DFT results

Crystal & Space group & Method & Theoretical energy band gap [eV] \\
\hline
Sc$_{6}$Pt$_{2}$In & Immm & r2SCAN & 0.00 \\
PbSnAt$_{4}$ & P2/m & HSE06 & 1.77 \\